Simulation summary

We ran rev-vdW-DF2 on ZrSSe (S/Zr/Se, bottom to top) atop monolayer ZrS2, AbC CaB stacking (stacking written from the bottom layer up, anion sites capitalized, lattice mismatch fully accommodated by strain) (remark: not checked against measurements) and found that its ΔV (top vacuum − bottom vacuum) is -20.2 mV.

We ran optB86b-vdW on a bilayer of PtSSe (Se-Pt-S from the bottom) on H-MoTe2 midway between AbA BaC and AbA CbA stacking (sites lettered from the bottom, anions in capitals, strained to a common lattice) (remark: not checked against measurements) and found that its ΔV (top vacuum − bottom vacuum) is -853.2 mV.

When AbC AcB-stacked antiparallel bilayer MgI2 (registry given bottom first, anions in caps) is calculated with r²SCAN+rVV10 (remark: not checked against measurements), the ΔV (top vacuum − bottom vacuum) is 4.0 mV, the average electrostatic potential at the top-layer atoms relative to the bottom-layer atoms is 3.6 mV and the interlayer electron transfer (bottom to top) is -0.09 ×10¹² cm⁻².

We ran optB86b-vdW on a bilayer of ZrSSe (S-Zr-Se from the bottom) on GaSe midway between AbbA BaC and AbbA CbA stacking (stacking written from the bottom layer up, anion sites capitalized, lattice mismatch fully accommodated by strain) (remark: not checked against measurements) and found that its ΔV (top vacuum − bottom vacuum) is -117.6 mV.

When HfSSe (Se/Hf/S, bottom to top) atop monolayer HfS2, AbC AcB stacking (stacking written from the bottom layer up, anion sites capitalized, lattice mismatch fully accommodated by strain) is calculated with HSE06-D3(BJ) on r²SCAN+rVV10 geometries (remark: not checked against measurements), the ΔV (top vacuum − bottom vacuum) is 57.7 mV.

We ran rev-vdW-DF2 on a bilayer of GaSe-type GaInS2 (S-Ga-In-S from the bottom) on SnSe2 in AbC BaaB stacking (stacking written from the bottom layer up, anion sites capitalized, lattice mismatch fully accommodated by strain) (remark: not checked against measurements) and found that its ΔV (top vacuum − bottom vacuum) is -302.5 mV, its interlayer C-mode frequency (rigid-layer approximation) is 15.0 cm⁻¹ and its layer-breathing phonon frequency with the layers treated as rigid is 26.1 cm⁻¹.

We ran HSE06-D3(BJ) on r²SCAN+rVV10 geometries on a bilayer of GaSe-type Ga2SSe (Se-Ga-Ga-S from the bottom) on HfS2 in AbC CaaC stacking (stacking written from the bottom layer up, anion sites capitalized, lattice mismatch fully accommodated by strain) (remark: not checked against measurements) and found that its ΔV (top vacuum − bottom vacuum) is -157.5 mV.

When a bilayer of BiTeI (Te-Bi-I from the bottom) in AbC AcB stacking (sites lettered from the bottom, anions in capitals) is calculated with r²SCAN+rVV10 (remark: not checked against measurements), the ΔV (top vacuum − bottom vacuum) is -792.0 mV and the interlayer electron transfer (bottom to top) is 0.79 ×10¹² cm⁻².

When a bilayer of GaSe-type Ga2SSe (S-Ga-Ga-Se from the bottom) on SnS2 in AbC BccB stacking (stacking written from the bottom layer up, anion sites capitalized, lattice mismatch fully accommodated by strain) is calculated with HSE06-D3(BJ) on r²SCAN+rVV10 geometries (remark: not checked against measurements), the ΔV (top vacuum − bottom vacuum) is 228.4 mV.

We ran rev-vdW-DF2 on the AbC BcA-stacked HfSSe/ZrS2 heterobilayer with HfSSe on top, ordered S-Hf-Se from the bottom (stacking written from the bottom layer up, anion sites capitalized, lattice mismatch fully accommodated by strain) (remark: not checked against measurements) and found that its ΔV (top vacuum − bottom vacuum) is 1.3 mV, its interlayer C-mode frequency (rigid-layer approximation) is 10.6 cm⁻¹ and its layer-breathing phonon frequency with the layers treated as rigid is 33.6 cm⁻¹.

When AbC/AbC-stacked ZrSSe over HfSe2 (S, Zr and Se planes from the bottom up) (stacking written from the bottom layer up, anion sites capitalized, lattice mismatch fully accommodated by strain) is calculated with optB86b-vdW (remark: not checked against measurements), the ΔV (top vacuum − bottom vacuum) is -51.8 mV, the interlayer C-mode frequency (rigid-layer approximation) is 16.8 cm⁻¹ and the layer-breathing phonon frequency with the layers treated as rigid is 32.6 cm⁻¹.

We ran optB86b-vdW on a parallel bilayer of GaSe-type AlSe on PtSe2 midway between AbC AbbA and AbC BccB stacking (stacking written from the bottom layer up, anion sites capitalized, lattice mismatch fully accommodated by strain) (remark: not checked against measurements) and found that its ΔV (top vacuum − bottom vacuum) is 197.6 mV.